[r²SCAN] GeSi7O16 (P3121), (10-10) surface (remark: perhaps lowered by a distortion): surface energy = 2.19 J/m2
[AMSET without the carriers' screening of phonons (r2SCAN's bands fitted to HSE06's, with spin-orbit coupling)] MgSnP2 (I-42d): polar optical phonon (POP) fraction of intrinsic hole scattering at 300 K = 90 %, AMSET p-type PF_best/PF_worst at 300 K and the optimal doping for the best axis = 1.1, peak thermoelectric power factor (PF) for holes along the most favorable axis calculated with AMSET at 300 K = 14.7 μW/(cm K²), AMSET-predicted p-type electrical conductivity at a carrier density of 10¹⁹ cm⁻³ and T = 300 K = 74 S/cm, hole drift mobility μ computed using AMSET at a carrier density of 10¹⁹ cm⁻³ and 300 K = 46 cm²/(V s)
[HSE] RaAg2GeS4 (I222): theoretical band-gap energy = 1.71 eV
[r2SCAN+rVV10] ordered Ga0.2Al0.8Sb (I-4): ρ_calc = 4.50 g/cm^3, energy above the lowest-energy combination of other phases = 2 meV per atom, cohesive energy Ec = 3.43 eV atom⁻¹